## Al<sub>7</sub>BN<sub>8</sub> (Cm), Li<sub>B</sub> defect, alloy with an ordered atomic arrangement
DD-RSH-CAM results
d<sub>min</sub>(Li–N), q = +4: 1.96 Å
displacement of Li from the lattice site in charge state +4: 1.06 Å
d<sub>min</sub>(Li–N), q = +2: 1.84 Å
displacement of Li from the lattice site in charge state +2: 0.87 Å
d<sub>min</sub>(Li–N), q = 0: 1.95 Å
displacement of Li from the lattice site in charge state 0: 0.35 Å